TaCpN adsorbed on N-terminated ε-TaN(10-11)
functional: rev-vdW-DF2
shortest adsorbate-to-substrate Ta–N bond distance: 2.06 Å
shortest Ta(adsorbate)–Ta(surface) bond length: 2.73 Å
shortest adsorbate-to-substrate C–Ta bond distance: 2.76 Å
shortest adsorbate-to-substrate N–Ta bond distance: 2.02 Å
longest Ta-C bond length in the adsorbate: 2.44 Å
largest C-C bond length inside the adsorbate: 1.45 Å

one Pt atom replacing one Si atom 0.6 Å under the Si-terminated (111) face of TiSi2 in the C54 structure, lattice parameters a < b < c
functional: r2SCAN+rVV10 on rescaled rev-vdW-DF2 geometries
remark: the same calculation in rev-vdW-DF2 missed its lab check on pure metals; the clean surface is partly reconstructed; metastable, as a structure with a displaced host atom lies lower
energy to replace one silicon atom with platinum using the elemental solids as reservoirs: 0.19 eV
impurity segregation energy, E(this site) − E(same site type 4.4 Å deep): -0.08 eV

α-Al2O3 in R-3c, H migration by the interstitial mechanism, path: the lowest for long-range travel, charge -1
functional: r²SCAN
remark: not checked against measurements
ΔP_min, lowest principal value of the transition-state elastic dipole tensor less the orientational average of the ground-state one (P > 0 for expansion): -8.5 eV
middle principal value of the elastic dipole difference between the transition state and the orientational average of the ground state, positive for expansion: 8.1 eV
maximum eigenvalue of the elastic dipole difference P_saddle − ⟨P_gs⟩, with ⟨ ⟩ the average over orientations (positive = expansive): 10.7 eV

amorphous oxide with a metal composition of In:Ga:Zn = 1:3:2, Zn atom (bonded to 4 O at 1.94 to 2.10 Å), melt-quench model no. 4, without defects
functional: HSE06 on r2SCAN geometries
remark: such values missed their lab check; a learned potential made the glass
⁶⁷Zn quadrupolar coupling constant C_Q: 17.1 MHz